* Mg2HgCdS4(1 0 0) (P-42m, #111): DFT-r2SCAN γ_surf 0.74 J/m²
* Ag2CdTiS4(1 2 0) (Pmn2_1, #31): r²SCAN+rVV10 γ_surf 0.38 J/m²
* Zr3B3N (P-3m1), (0001) surface: DFT-r2SCAN γ_surf 1.88 J/m²
* LiMgBi(1 3 0) (Cmmm, #65): DFT-r2SCAN (remark: perhaps lowered by a distortion) γ_surf 0.19 J/m²
* AgCu2Sc3Se6(11-22) (P31m, #157): DFT-r2SCAN γ_surf 0.38 J/m²
* ZrBeB(20-23) (P6_3/mmc, #194): DFT-r2SCAN γ_surf 2.63 J/m²
* Mo2SiAs(10-11) (P-6m2, #187): DFT-r2SCAN γ_surf 2.03 J/m²
* RuRh3(0001) (R-3m, #166): DFT-PBEsol γ_surf 2.34 J/m²